Formula	Symmetry	Case	Theory	Result
groutite (MnO₂H)	-	at 600 K	r²SCAN+U	median phonon group velocity (heat-carrying modes, minimum-κ direction) 2.6 km/s; median phonon scattering time for heat-carrying modes in the direction of poorest heat conduction 9.7 ps
BiSr₂Ba₂SbO	I4mm	at 300 K	r²SCAN+rVV10	median heat-carrier speed in the most thermally conductive direction 1.5 km/s; κ-weighted median phonon lifetime for transport along the most conductive direction 8.7 ps
GaSiPS	P3m1	at 600 K	r²SCAN+rVV10	median heat-carrier speed in the most thermally conductive direction 2.7 km/s; κ-weighted median phonon lifetime for transport along the most conductive direction 22 ps
AlTeS3	P21/c	at 300 K	r²SCAN+rVV10	median phonon group velocity (heat-carrying modes, minimum-κ direction) 1.1 km/s; median phonon scattering time for heat-carrying modes in the direction of poorest heat conduction 7.6 ps